DFT results

Crystal  Symmetry  System  Functional  Remark  Result
BeTe₂Zn  P3m1  (11-20) facet, 10.3 Å thick  HSE06  -  calculated band gap 2.69 eV
Al₅NiPd₄  P4/mmm  indium atom occupying an aluminum lattice site (In_Al) (site 1 of 3), 1 of 20 replaced  r2SCAN  -  density of states within about 0.4 eV of the Fermi level 0.331 states/eV per atom
Al₄As₃InP₂  I-4m2  neutral phosphorus-on-aluminum antisite (P_Al) (site 2 of 2), 30-atom cell, μ_i = μ_i(pure element)  HSE06  doubtful: it includes the strain energy of another functional's geometry  formation energy 3.43 eV
Fe2Co3Ga  P-3m1  (10-10) surface, 3.4 Å film  r²SCAN+rVV10  doubtful: it includes the strain energy of another functional's geometry  surface energy 2.85 J/m²
bixbyite lanthanum oxide  -  neutral vacancy on the lanthanum sublattice (V_La) (site 1 of 2), lanthanum-rich, 40 atoms/cell  r2SCAN  -  formation energy 14.11 eV
AlH₆LiRb₂  Fm-3m  (110) facet, 11.3 Å thick  HISS  -  ionization potential 5.30 eV
Al₂AuLaPt  P4/nmm  (100) facet, 8.7 Å thick  PBEsol  -  density of states within about 0.2 eV of the Fermi level 0.626 states/eV per atom
Ge₄La₃Pd₄  C2/m  gallium atom occupying a germanium lattice site (Ga_Ge) (5-fold site), 1 of 12 replaced  PBEsol  -  lattice constant a 5.991 Å; lattice constant b 25.18 Å; lattice constant c 4.144 Å; mean distance from the doped site to its 5 nearest neighbours 2.530 Å; change in volume per atom 0.068 %
In4Ga3As7  Cm  Al substituting for In (site 3 of 4), 1 in 12  PBEsol  -  substitution energy -0.49 eV
N₄TaTi₄V₃  I4mm  -  SevenNet-0 (machine-learned potential)  doubtful: the cell and its end members may not have kept one structure  energy of mixing from TiVN and TiTaN in the P4/nmm structure 37.99 meV/atom
Ti4NbGa3  I4/mcm  (101) surface, 4.5 Å film  PBEsol+DMFT  -  largest lasting moment of a d shell in the paramagnet 0.347 μB; largest instantaneous moment of a d shell 1.772 μB; mass enhancement of the quasiparticles 1.234
ScAs  P63/mmc  Ti substituting for Sc, 1 in 16  MACE-MPA-0 (machine-learned potential)  -  substitution energy 0.93 eV
As₂In₇Sb₅  P1  neutral arsenic-on-antimony antisite (As_Sb) (site 3 of 5), 42-site supercell  r2SCAN  -  mean outward shift of the defect site's first shell of neighbours -0.142 Å; largest shift of a host atom 0.150 Å
Au₂RuZr  P4/mmm  neutral zirconium-on-ruthenium antisite (Zr_Ru), 32-site supercell  r2SCAN  -  mean outward shift of the defect site's first shell of neighbours 0.053 Å; largest shift of a host atom 0.155 Å
Ba2LaFeO6  Fm-3m  neutral O interstitial, 30-atom cell  HSE06  not the ground state  calculated widest gap near the Fermi level 1.935 eV; calculated gap between filled and empty levels 1.935 eV; net spin moment of the cell 9 μB; largest spin moment on one atom 2.825 μB
CaCdO₅Sr₃  Cm  -  r2SCAN  -  mean electron effective mass 0.41 electron masses